Simulation summary

At the r2SCAN meta-GGA level, TaPdSi (Pnma) shows a density of 11.70 g/cm³, an energy above competing phases of 35 meV/atom, a cohesive energy of 6.20 eV/atom and a states at Fermi level of 0.52 per eV per atom.